Computed values

monoclinic HfO₂ (P2₁/c), fluorine-for-oxygen substitution (FO), charge 0, spin 1/2, on the O site with 3 Hf at a mean 2.08 Å, about C1 symmetry, nucleus: Hf with 7 O at 2.07 to 2.25 Å, 3.2 Å from the atom with the most spin by DD-PBE0 on HSE06 geometries (remark: hardly checked against measurements for such a metal; the orbital term is left out, and may be large; the isotropic part lacks core polarization) => ¹⁷⁷Hf isotropic hyperfine parameter a_iso -17.3 MHz, dipolar ¹⁷⁷Hf hyperfine coupling constant T (A∥ = a_iso + 2T) 5.76 MHz